Crystal & Symmetry & System & Method & Remark & Result \\
\hline
monoclinic B1 Cu1 S1 Se1 & Cc, no. 9 & free carriers (electrons) & HSE06 + SOC & - & Seebeck coefficient at 600 K and a carrier concentration of 1e+18 cm⁻³ -475 μV/K; Seebeck coefficient at 600 K and a carrier concentration of 1e+19 cm⁻³ -281 μV/K; Seebeck coefficient at 600 K and a carrier concentration of 1e+20 cm⁻³ -121 μV/K \\
Li3AuS2 & Ibam & at 300 K & r²SCAN & - & lattice thermal conductivity along the a axis within a single 100 nm grain 2.0 W m-1 K-1; grain-interior phonon thermal conductivity parallel to b at 100 nm grain size 1.7 W m-1 K-1; lattice thermal conductivity κ_L of an individual 100 nm crystallite along the c axis 2.4 W m-1 K-1 \\
orthorhombic Cs2 Se3 & Cmc2₁, no. 36 & - & HSE06 + SOC & - & intrinsic Seebeck coefficient at 900 K with DOS scattering -927 μV/K \\
orthorhombic Ca1 Ge1 Sr1 & Pnma, no. 62 & - & r²SCAN + SOC & The undoped crystal's own electrons and holes change the coefficient by 10 μV/K or more up to 10¹⁸ per cm³ at 600 K and up to 10¹⁹ at 900 K, and the second set's often at heavier doping and lower temperature too. Those values, of which some even have their sign reversed, hang on the gap, and on giving electrons and holes the same relaxation time. r2SCAN usually makes a gap too narrow. HSE06 gives these bands a gap of 0.86 eV & ratio of electrical conductivity to relaxation time at 600 K without doping 0.0062 ×10¹⁸ per Ω m s; ratio of electrical conductivity to relaxation time at 900 K without doping 0.12 ×10¹⁸ per Ω m s \\
BaB2Se6 & Cmce & holes & r²SCAN + SOC & - & Seebeck coefficient at 600 K and a carrier concentration of 1e+18 cm⁻³ 581 μV/K; Seebeck coefficient at 600 K and a carrier concentration of 1e+19 cm⁻³ 384 μV/K; Seebeck coefficient at 600 K and a carrier concentration of 1e+20 cm⁻³ 204 μV/K; Seebeck coefficient at 600 K and a carrier concentration of 1e+21 cm⁻³ 76 μV/K \\
delta-yttrium sulfide & P2₁/m, no. 11 & - & r²SCAN & - & nearest-neighbour bond length d(Y–S) 2.63 angstrom \\
tetragonal In1 Pd2 Sb1 Ti2 & I-42d, no. 122 & at 600 K & r²SCAN & - & median phonon MFP for thermal transport 47 nm; median group velocity of heat-carrying phonons 2.6 km s⁻¹; median τ_ph (heat carriers) 16 ps \\
Zn2Mn2Nb2O9 & P-3c1 & - & r²SCAN+U & - & one-dimensional rms displacement of Zn atoms at 0 K 0.047 angstrom; one-dimensional rms displacement of Mn atoms at 0 K 0.044 angstrom; one-dimensional rms displacement of Nb atoms at 0 K 0.033 angstrom; one-dimensional rms displacement of O atoms at 0 K 0.057 angstrom \\
monoclinic Cr1 F1 O4 P1 & C2/c, no. 15 & at 300 K & r²SCAN+U & - & cubic anharmonic force as a percentage of the harmonic force at classical thermal displacements 16; percentage share of four-phonon interactions in the scattering of heat-conducting phonons 18; off-diagonal contribution to lattice thermal conductivity in percent 5 \\
tetragonal CsPb2Cl5 & I4/mcm & holes & HSE06 + SOC & - & Seebeck coefficient at 600 K and a carrier concentration of 1e+18 cm⁻³ 794 μV/K; Seebeck coefficient at 600 K and a carrier concentration of 1e+19 cm⁻³ 595 μV/K; Seebeck coefficient at 600 K and a carrier concentration of 1e+20 cm⁻³ 396 μV/K; Seebeck coefficient at 600 K and a carrier concentration of 1e+21 cm⁻³ 195 μV/K \\
monoclinic lanthanum oxyorthosilicate & - & positive charge carriers (holes) & HSE06 + SOC & The holes are so heavy that they may hop rather than move in bands, which the calculation assumes & Seebeck coefficient at 600 K and a carrier concentration of 1e+18 cm⁻³ 840 μV/K; Seebeck coefficient at 600 K and a carrier concentration of 1e+19 cm⁻³ 641 μV/K; Seebeck coefficient at 600 K and a carrier concentration of 1e+20 cm⁻³ 443 μV/K; Seebeck coefficient at 600 K and a carrier concentration of 1e+21 cm⁻³ 243 μV/K \\
monoclinic Ba1 F2 Mn1 O4 P1 & P2₁/c, no. 14 & - & r²SCAN+U & - & vibrational Helmholtz free energy at 50 K 73 meV atom⁻¹; vibrational Helmholtz free energy at 100 K 71 meV atom⁻¹; vibrational Helmholtz free energy at 200 K 61 meV atom⁻¹; vibrational Helmholtz free energy at 298 K 43 meV atom⁻¹; vibrational Helmholtz free energy at 600 K -47 meV atom⁻¹; vibrational Helmholtz free energy at 1000 K -220 meV atom⁻¹ \\
orthorhombic SrNbO₃ & - & - & r²SCAN & - & phonon band centre 312 cm-1; first-moment Debye temperature 599 K; max. phononic bandgap width 78 cm-1; vibrational energy at 0 K 58.1 meV atom⁻¹; specific heat at constant volume at 298 K 0.440 kJ/(kg K) \\
monoclinic Ag1 Ba1 O3 Y1 & P2₁/m, no. 11 & - & r²SCAN & - & specific heat at constant volume at 298 K 0.338 kJ/(kg K) \\
cubic O6 Sn1 Sr2 Zr1 & Fm-3m, no. 225 & - & r²SCAN & has imaginary modes & minimum phonon frequency (negative if imaginary) -162 cm-1; maximum phonon frequency 842 cm-1 \\
orthorhombic Cu1 P1 Pt1 S2 & Cmc2₁, no. 36 & - & r²SCAN & - & nearest-neighbour bond length d(P–S) 2.13 angstrom; nearest-neighbour bond length d(Cu–S) 2.23 angstrom; nearest-neighbour bond length d(Pt–P) 2.37 angstrom \\
InAlSe2 & I4/mcm & holes & r²SCAN + SOC & The undoped crystal's own electrons and holes change the coefficient by 10 μV/K or more up to 10²¹ per cm³ at 300 K, up to 10²¹ at 600 K and up to 10²¹ at 900 K, and the second set's often at heavier doping and lower temperature too. Those values, of which some even have their sign reversed, hang on the overlap, and on giving electrons and holes the same relaxation time. r2SCAN can close a real gap. HSE06 gives these bands no gap & Seebeck coefficient at 600 K and a carrier concentration of 1e+18 cm⁻³ 0 μV/K; Seebeck coefficient at 600 K and a carrier concentration of 1e+19 cm⁻³ 1 μV/K; Seebeck coefficient at 600 K and a carrier concentration of 1e+20 cm⁻³ 9 μV/K; Seebeck coefficient at 600 K and a carrier concentration of 1e+21 cm⁻³ 52 μV/K \\
rock-salt SnSe & Fm-3m & electrons & r²SCAN + SOC & The undoped crystal's own electrons and holes change the coefficient by 10 μV/K or more up to 10¹⁸ per cm³ at 300 K, up to 10¹⁹ at 600 K and up to 10²⁰ at 900 K, and the second set's often at heavier doping and lower temperature too. Those values hang on the gap, and on giving electrons and holes the same relaxation time. r2SCAN usually makes a gap too narrow. HSE06 gives these bands a gap of 0.20 eV & maximum PF/τ at 900 K with a Seebeck coefficient of at least 100 μV/K in magnitude 91 ×10¹⁰ W/(m K² s) \\
monoclinic F2 La2 O7 Ta2 & C2/m, no. 12 & - & r²SCAN & - & high-frequency dielectric constant ε_∞ 4.07; vibrational part of the static dielectric constant 23.4; n 2.02; linear birefringence 0.117; R (below E_g) 0.114; α_e 22.4 Å³ per formula unit \\
monoclinic As4 F18 Fe1 & P2₁/c, no. 14 & - & HSE & - & high-frequency dielectric constant ε_∞ 2.11; n 1.45; linear birefringence 0.006; R (below E_g) 0.034; α_e 20.2 Å³ per formula unit \\
tetragonal Al3 La4 O10 & I4/mmm, no. 139 & - & r²SCAN & has imaginary modes & minimum phonon frequency (negative if imaginary) -150 cm-1 \\
ScCo2Si2 & I4/mmm & - & r²SCAN & - & electron–phonon coupling constant λ 0.20; relative contribution of the three lowest phonon branches to λ 33 %; T_c 0.00 K; anisotropic superconducting transition temperature 0.00 K; Sommerfeld constant γ including the electron-phonon factor (1 + λ) 5.6 mJ/(K² mol of formula units); spin-summed density of states at the Fermi energy 0.40 per eV per atom \\
cubic manganese gallium nitride & Pm-3m, no. 221 & - & r²SCAN & - & pressure shift rate of the highest-frequency vibrational mode 8.3 cm-1/GPa; Gruneisen parameter of the highest phonon mode 1.56; minimum mode Grüneisen parameter for frequencies at or above 50 cm-1 0.7; bulk modulus (K) 108 GPa \\
monoclinic Bi2 Ca1 O4 & C2/m, no. 12 & free carriers (electrons) & HSE06 + SOC & - & Seebeck coefficient at 900 K and a carrier concentration of 1e+18 cm⁻³ -572 μV/K; Seebeck coefficient at 900 K and a carrier concentration of 1e+19 cm⁻³ -375 μV/K; Seebeck coefficient at 900 K and a carrier concentration of 1e+20 cm⁻³ -188 μV/K \\